Simulation summary

a free-standing (011) film of 8 cation layers cut from polar orthorhombic (Pca21) Hf0.5Zr0.5O2, polar axis c, Hf and Zr in alternate planes, with 3 HCl taken up on each face per 37 Å² cell
functional: PBEsol on r2SCAN+rVV10 geometries
remark: not checked against measurements; includes the effect of the field from its faces' net charge; it may have no barrier to the lower form; only metastable
surface excess energy per unit area relative to the parent crystal and gaseous HCl at 0 K, averaged over both sides: -0.134 J m⁻²
E − E_ref (ref.: bulk monoclinic P21/c with isolated HCl at 0 K): 16.1 meV per cation